{"formula": "RhCo3Ni", "sg": "Imm2", "xc": "GGA-PBEsol", "net moment [μB per atom]": 1.25}
{"formula": "bcc elemental iron", "xc": "LDA", "net moment [μB per atom]": 2.15, "experiment": "saturation moment per atom = 2.2 μB (bulk)"}
{"formula": "face-centered cubic cobalt metal", "xc": "PW91", "net moment [μB per atom]": 1.66, "experiment": "saturation moment per atom = 1.751 μB (fcc, extrapolated from measurements above the hcp-fcc transformation)"}
{"formula": "Fe2CoNi(1 1 0)", "sg": "P4/mmm, No. 123", "case": "8.1 Å film", "xc": "GGA-PBE", "net moment [μB per atom]": 2.00}
{"formula": "AgTiGe", "case": "(10-10) slab, about 12 Å thick (on the ordered crystal's own axes), with Tl for the outermost Ag", "xc": "GGA-PBE", "net moment [μB per atom]": 0.02}
{"formula": "RuFe2(1 0 0)", "sg": "Fmmm, No. 69", "case": "4.3 Å film", "xc": "GGA-PBE", "net moment [μB per atom]": 1.89}
{"formula": "FeCo2Ni2(1 0 0)", "sg": "C2/m, No. 12", "case": "14.2 Å film", "xc": "RPBE", "net moment [μB per atom]": 1.46}
{"formula": "NiPt(10-10)", "sg": "R-3m, No. 166", "case": "6.2 Å film", "xc": "LDA", "remark": "doubtful", "net moment [μB per atom]": 0.44}
{"formula": "MnPtS4", "sg": "P2/m, No. 10", "case": "2D sheet, 2 layers", "xc": "GGA-PBE", "net moment [μB per atom]": 0.50}
{"formula": "Mn2NiZn(1 1 0)", "sg": "P4/mmm, No. 123", "case": "4.1 Å film", "xc": "GGA-PBEsol", "net moment [μB per atom]": 2.11}
{"formula": "NiFe", "sg": "R-3m", "case": "(10-10) surface, 3.6 Å film", "xc": "LDA", "net moment [μB per atom]": 1.76}
{"formula": "RuCoGeSi(1 0 0)", "sg": "P2_1, No. 4", "case": "13.9 Å film", "xc": "GGA-PBEsol", "net moment [μB per atom]": 0.07}
{"formula": "RhCo", "sg": "P-6m2, No. 187", "xc": "GGA-PBEsol", "net moment [μB per atom]": 1.25}
{"formula": "W2MoCrN4(0 1 0)", "sg": "Cm, No. 8", "case": "4.2 Å film", "xc": "r²SCAN", "net moment [μB per atom]": 0.23}
{"formula": "ZrTiCoSi2(1 0 0)", "sg": "I-4m2, No. 119", "case": "5.6 Å film", "xc": "GGA-PBEsol", "remark": "doubtful", "net moment [μB per atom]": 0.17}
{"formula": "Fe3Co(1 0 0)", "sg": "Pmma, No. 51", "case": "5.9 Å film", "xc": "GGA-PBEsol", "net moment [μB per atom]": 2.41}